DFT results

Compound  Case  Theory  Remark  Quadrupolar coupling constant of ⁹¹Zr [MHz]  Local spin population from Voronoi analysis [electrons]
monoclinic zirconium oxide  defect pair of substitutional Ca on the Zr site and substitutional Si on the Zr site (Ca_Zr–Si_Zr), charge -1, spin 1/2, about C1 symmetry, nucleus: Zr with 7 O at 2.07 to 2.26 Å, 2.26 Å from the atom with the most spin  DD-PBE0 on HSE06 geometries  this charge is never the stable one  -34.8  -0.015